First-principles data

Compound, Space group, Case, Functional, Remark, Result
amorphous InGaZnO4 with 6.9 OH per nm², -, "N atom (in C8H20N2OTa; bonded to C and Ta) of the adsorbed product of the step O-Ta(NtBu)(NEt2)2* + H2O → O-Ta(NtBu)(NEt2)(OH)* + HNEt2 (earlier: Ta(NtBu)(NEt2)3 binds at O-H and loses NEt2 as HNEt2), coverage 0.86 per nm²", PBEsol ΔSCF on r²SCAN+rVV10 geometries, "not checked against measurements; one small patch, and a learned potential made the glass; the surface is metastable, as it has a lower form; the product may have lower forms", core-level N 1s binding-energy shift (relative to N bonded to C and Ta in gaseous Ta(NtBu)(NEt2)3) -0.76 eV
amorphous In-Zn oxide (In:Zn = 5:1), -, "In atom (bonded to 5 O; 3.69 Å from the defect) at an O vacancy holding one H (charge +1; as H on metal; the missing O was bonded to 3 In; nearest metals In at 1.9 Å, In at 2.0 Å, In at 2.1 Å, In at 3.6 Å and In at 3.7 Å)", DFT (r2SCAN), "such values missed their lab check, which had only other elements; a learned potential made the glass", ¹¹⁵In NQCC (C_Q) 235 MHz; quadrupole asymmetry parameter η 0.33
HfO2 on GaN(0001), -, O atom (bonded to 3 Hf at 2.05 to 2.14 Å; 3.0 Å from the defect's centre; 1.5 Å into the amorphous HfO2 from the interface at the N face (000-1) of GaN) at an N dangling bond (backed by three Ga) (charge -1; 1.1 Å into the GaN from the interface at the N face (000-1) of GaN) in a stack, HSE06 ΔSCF, atoms' shifts narrowly missed their lab check; one small model of the interface, O 1s XPS peak shift toward higher binding energy from the average position inside the amorphous HfO2 before the defect is introduced -0.49 eV
"hydroxylated rutile SnO2(110), with 4.7 terminal OH and 4.7 bridging OH per nm²", -, "ordered monolayer of the silanetriol C8H20O3Si (O-H* + R-Si(OH)3 → O-Si(OH)2R* + H2O, R = octyl), 3.11 molecules per nm², 2 per cell", BEEF-vdW on rev-vdW-DF2 geometries, not checked against measurements; sensitive to the slab's thickness; the silanes aren't cross-linked, monolayer formation energy per molecule from the uncoated substrate and the vapor (negative values favorable) -0.63 eV
zinc-blende gallium(III) arsenide, -, "As vacancy next to a Ga-on-As antisite defect, charge +2, spin 1/2, about Cs symmetry, nucleus: As with 4 Ga at 2.43 to 2.46 Å, 4.02 Å from the atom with the most spin, mean of 2 alike", DD-PBE0 on HSE06 geometries, "probably depends on the cell's size; rough, as it's sensitive to the k-mesh", ⁷⁵As nuclear quadrupole coupling constant -12.6 MHz
IrSi (iridium monosilicide), "Pnma, #62", fluorine trapped by the iridium vacancy, r²SCAN+rVV10 on rescaled r²SCAN geometries, not checked against measurements, log10 of the vacancy concentration per host atom required to trap 50% of the F at 100 °C -33.2; log10 of the vacancy concentration per host atom required to trap 50% of the F at 400 °C -18.4; log10 of the vacancy concentration per host atom required to trap 50% of the F at 800 °C -11.6
polar orthorhombic (Pca21) ZrO2, -, "(101) film at -1% biaxial strain, lowest unconstrained path found for polarization reversal in 32 formula units", DFT (r2SCAN), not checked against measurements; its saddle is one of uniform reversal, polarization switching barrier 44.0 meV per formula unit
bare Ru(0001), -, "surface Ru atom (bonded to 9 Ru, and to Ru of the adsorbate; level with the adsorbate-free surface's top heavy atom; one of 2 alike) beside intact adsorbed RuCp2, coverage 0.99 per nm²", r²SCAN on r²SCAN+rVV10 geometries, "partly dissociated, with a bond stretched by over 18%", "ground-state Bader charge of Ru -0.03 e; final-state Bader charge of Ru, including the core-hole charge -0.33 e"
3C-silicon carbide, "F-43m, #216", "vanadium incorporated on the C sublattice, charge state +1, 2 unpaired electrons, off-site V resembling a vacancy-interstitial pair", r²SCAN + T-matrix, not checked against measurements; the defect's scattering is probably a little low; a charged defect's resonance can depend on the cell's size; leaves out scattering by the defect's spin or reorientation, "minimum resonant phonon-scattering frequency, sharp or broad, from the phase shifts δ(ω) 3.8 THz"
wurtzite gallium(III) nitride, "P6_3mc, #186", "Ga vacancy next to Mn incorporated on the Ga sublattice, charge +1, spin 2, about C1 symmetry, nucleus: N with 3 Ga at 1.93 Å, 3.89 Å from the atom with the most spin", PBEsol on HSE06 geometries, a state with opposed spins is lower; the ground state is unsure, ¹⁴N isotropic hyperfine coupling constant 6.11 MHz; ¹⁴N anisotropic hyperfine constant b (A∥ = a + 2b) 7.20 MHz; ¹⁴N NQCC 2.46 MHz; Voronoi spin population of the atom 0.641 electrons
"initially bare rutile GeO2(110), after adsorbing 8.4 HBr per nm²", -, 1.07 nm² cell, rev-vdW-DF2//r²SCAN+rVV10, "a rebuilt layer, which a real surface needn't reach; sensitive to the slab's thickness", "shift of the vacuum level from the unmodified surface, relative to the potential deep in the slab -1.49 eV"
single-layer MoS2 with one upper-sublayer S vacancy per 16 upper-sublayer S atoms, -, "etch step COF2(g) → COF (near the surface, with no covalent bond to it) + F (on 3 Mo) (COF2 breaking its C-F bond), simulation box with 1.40 nm² in-plane area", transition-state theory on r²SCAN+rVV10, not checked against measurements, "base-10 logarithm of the reaction rate in s⁻¹ per unoccupied site, starting from the gaseous reactant at 1 Torr and 25 °C -19.8; base-10 logarithm of the reaction rate in s⁻¹ per unoccupied site, starting from the gaseous reactant at 1 Torr and 250 °C -10.0; base-10 logarithm of the reaction rate in s⁻¹ per unoccupied site, starting from the gaseous reactant at 1 Torr and 600 °C -4.6; log10 of the rate constant in s⁻¹ for passage from the adsorbed state through the TS at 25 °C -13.4; log10 of the rate constant in s⁻¹ for passage from the adsorbed state through the TS at 250 °C -2.2; log10 of the rate constant in s⁻¹ for passage from the adsorbed state through the TS at 600 °C 3.9"
"hydroxylated α-Al2O3(0001), with 15.3 bridging OH per nm²", -, "etch step *Al + *OH + HF(g) + H2O(g) → *Al-F + H2O(g) + H2O(g) (HF turning OH into H2O, with H2O as the proton's relay), 1.37 nm² cell", rev-vdW-DF2//r²SCAN+rVV10, not checked against measurements; a better way to the gas may need less; a lower path may exist; a surface atom is also pulled from its site, "E_a,overall (largest rise from any state to a later one, incl. desorption) 2.90 eV"
reaction Ti(N(CH3)2)3(Cp)* + H* → Ti(N(CH3)2)3* + CpH* on Si-terminated C54-TiSi2(111) precovered with 13.2 H per nm², -, slab area 1.82 × 10⁻¹⁴ cm² per cell, optB88-vdW//rev-vdW-DF2, "the same calculation in rev-vdW-DF2 missed its lab check on clean surfaces' barriers; the surface itself rearranges; the layer rearranges into a lower form than its reference; the layer has a lower arrangement that the search missed; the search may have missed a lower arrangement of the layer; may include a further rebuilding of the surface; the barrier may be too low, as DFT didn't follow the whole path; only an estimate, as no saddle converged", transition-state energy relative to the separately adsorbed reactants 1.40 eV
oxidative addition (OA) saddle point of the gas-phase reaction Ru(CH2CHCHCH2)(CO)2 + CH3OH → RuH(CH2CHCHCH2)(CH3O)(CO)2, -, on the singlet potential energy surface, ωB97X-D3(BJ), -, length of the O-H bond being cleaved 1.54 Å; MBO of the breaking O–H bond 0.22; incipient Ru–O bond distance 2.12 Å; Mayer bond index for the forming Ru-O bond 0.56; incipient Ru–H bond distance 1.60 Å; Mayer bond index for the forming Ru-H bond 0.62
AbC CaB-stacked parallel bilayer of CdCl2 over ZrSe2, -, "site letters run upward, cations lowercase and anions uppercase, layers constrained to equal in-plane lattice constants", HSE06-D3(BJ) on r²SCAN+rVV10 geometries, not checked against measurements, electrostatic potential step Δφ across the slab (vacuum above minus below) 71.4 mV